DFT results

- gallium phosphide (space group F-43m), lattice Ga atom given an initial recoil energy, [-1 0.15 0.55] recoil in a 144-atom cell at 0 K, 4-fold P coordination, launched 46° from the vector to a bonded neighbour, initial line of flight passing 1.1 Å from the P atom 4.4 Å ahead: r²SCAN molecular dynamics (remark: not checked against measurements; may depend on the cell's size, as an interstitial ended nearer an image of its vacancy; from the kinematics of one head-on collision with a free atom) kinematic threshold energy E_th of incident Xe ions for any lasting lattice damage 28.7 eV, minimum incident electron energy to transfer the threshold displacement energy (any surviving defect) 540 keV